monoclinic VZnAgS2O2 (space group C2, No. 5); BLYP (remark: doubtful: it includes the strain energy of another functional's geometry); formation energy referenced to the I-4 phases of AgZnVO4 and AgZnVS4 -9.832 meV per atom